We ran HSE06 on the (010) surface of Hg3SeTe2 in Imm2 (6.8 Å film) and found that its calculated E_gap is 1.4 eV.
When the (010) surface of Mg2Nb2O7 in C2/m (8.7 Å film) is calculated with HSE06, the calculated E_gap is 5.4 eV.
We ran LDA on ordered Mg1.5Zn0.5BiSbN4 in P1, triclinic and found that its calculated E_gap is 0.7 eV.
We ran HSE06 on Sc3HfC2Sb2(11-20) in P3m1, trigonal (5.1 Å slab) and found that its calculated E_gap is 0.0 eV.
We ran optB86b-vdW on a sheet of LaAuSTe in R-3m (1 layer) and found that its calculated E_gap is 0.0 eV.
When TiTeSe4O12 in P-1 is calculated with r²SCAN, the calculated E_gap is 2.1 eV.
We ran HSE06 on Ag3Cu2(101) in P4/mmm, tetragonal (11.1 Å slab) and found that its calculated E_gap is 0.0 eV.
We ran HSE06 on K2AgSb in Cmcm, orthorhombic and found that its calculated E_gap is 1.7 eV.
We ran LDA (VWN) on PtPb2 in I4/mcm, tetragonal and found that its calculated E_gap is 0.0 eV.
When the (010) surface of In4AlN5 in Cm (5.1 Å film) is calculated with HSE06, the calculated E_gap is 1.4 eV.
When a sheet of HfSnPtS6 in P312 (4 layers) is calculated with HISS (remark: doubtful: the cell may not be fully relaxed), the calculated E_gap is 2.7 eV.
When HfSeTe(110) in F-43m, cubic (11.0 Å slab) is calculated with HISS, the calculated E_gap is 0.8 eV.